Simulation summary

Q: What does PBEsol ΔSCF on r2SCAN+rVV10 geometries give for a Si atom (in H5N2Si; bonded to 2 H and N, and to N of the surface) of the adsorbed product of the step N-SiH2Cl* + N2H4 → N-SiH2(NHNH2)* + HCl (earlier: SiH2Cl2 binds at N-H and loses Cl as HCl) on (0001)-oriented β-Si₃N₄ with surface concentrations of 6.0 × 10¹⁴ NH₂/cm² and 6.0 × 10¹⁴ NH/cm² (adsorbed at an areal density of 0.67/nm²) (remark: its lab check passed, but had no case like this; the product may have lower forms)?
A: The core-level Si 2p3/2 binding energy (from the vacuum level of the adsorbate-free surface, calibrated to one measured line) is 105.13 eV and the core-level Si 2p3/2 binding-energy shift (relative to the substrate's own line) is 0.58 eV.

Task: estimate the PBEsol ΔSCF on r2SCAN+rVV10 geometries result for a surface Si atom (bonded to 3 O, and to O of the adsorbate; 2.3 Å below the adsorbate-free surface's top heavy atom) beside reacted RuO4 (turned into CH3O4Ru (with CH3 from the slab, on Si)) on α-cristobalite SiO2(101) with 4.9 Si-CH3 per nm² (coverage 0.61 per nm²) (remark: its lab check passed, but had no case like this; other products may be lower).
Answer: core-level Si 2p3/2 binding energy (from the vacuum level of the adsorbate-free surface, calibrated to one measured line) 107.23 eV and core-level Si 2p3/2 binding-energy shift (relative to the substrate's own line) 0.01 eV

Q: What does r2SCAN ΔSCF on r2SCAN+rVV10 geometries give for a surface Si atom (bonded to 3 Si, and to O and Ru of the adsorbate; 2.0 Å below the adsorbate-free surface's top heavy atom) beside reacted RuO4 (split into HO3Ru (with H from the slab, on Si) and O (on Si)) on H-terminated Si(110) (one H per top-layer Si atom) (adsorbed at an areal density of 0.80/nm²) (remark: its lab check passed, but had no case like this; other products may be lower)?
A: The core-level Si 2p3/2 binding energy (from the vacuum level of the adsorbate-free surface, calibrated to one measured line) is 104.57 eV, the core-level Si 2p3/2 binding-energy shift (relative to the substrate's own line) is 0.68 eV, the initial-state part of the Si 2p3/2 shift (relative to the substrate's own line) is 0.40 eV and the final-state (screening) part of the Si 2p3/2 shift (relative to the substrate's own line) is 0.28 eV.